Simulation summary

MACE-MPA-0 (machine-learned potential) gives Si$_{5}$C$_{3}$ (P3m1, trigonal) an energy of mixing from C and Si in the P63/mmc structure of 55.82 meV/atom.